We ran r2SCAN meta-GGA on Y2Ir3AuGe4 (P-4m2) and found that its principal EFG component Vzz at the Au site is 11.7 ×10²¹ V/m², its (Vxx − Vyy)/Vzz at the Au site is 0.00, its magnitude of the Au quadrupole coupling constant is 155 MHz and its highest pure quadrupole resonance frequency of gold is 77.3 MHz.

When MgIrGa (I212121) is calculated with r2SCAN meta-GGA, the principal EFG component Vzz at the Ir site is -30.0 ×10²¹ V/m² and the (Vxx − Vyy)/Vzz at the Ir site is 0.07.

When Rb2YbP2O7 (C2/c) is calculated with r2SCAN meta-GGA, the number of electrons in occupied 4f states per Yb atom is 13.9.

We ran r2SCAN meta-GGA on Fr2YbAgF6 (Fm-3m) and found that its number of electrons in occupied 2p states per F atom is 5.7 and its barycentre of the filled part of the F 2p band referenced to the valence band edge Ev is -3.40 eV.

We ran r2SCAN+rVV10 on a film of loellingite FeAs2 (101) on tetragonal AgLaOS (001) and found that its interface dipole is -0.56 eV.

When cubic CsPbCl3 (100)/orthorhombic AgCuS (010) is calculated with r2SCAN+rVV10 with HSE06 band edges (remark: this method missed its lab check), the barrier height for electrons going from AgCuS to CsPbCl3 is -0.39 eV.

When a film of hexagonal CuS (0001) on tetragonal Mo3B2 (110) is calculated with r2SCAN+rVV10, the work of separation is 3.07 J m⁻², the shortest interatomic distance across the interface is 2.38 Å and the junction contact potential is 0.64 eV.

We ran r2SCAN + spin-orbit coupling on CoP (Pnma) and found that its Co orbital moment for magnetization along the b axis is 0.003 Bohr magnetons and its orbital moment per Co atom (M ∥ c) is 0.003 Bohr magnetons.